compound; symmetry; system; experimental value; functional; result
ZrTiN2; R-3m; under biaxial strain of -3.6% in the (0001) plane, other dimensions fixed; -; GGA-PBE; "average nearest-neighbor distance 2.135 Å; d_min(Zr–first shell) 2.225 Å; maximum first-shell bond length around zirconium 2.225 Å"
CdCuAl4O8; F-43m; -; -; vdW-DF; max. atomic spin moment m_s 0.584 μ_B
tetragonal rutile tin(IV) oxide; -; -; band gap = 3.7 eV (rutile); HSE; computed E_gap 2.36 eV
BST 50/50; Amm2; -; -; r2SCAN+rVV10; m_e* 0.68 m_0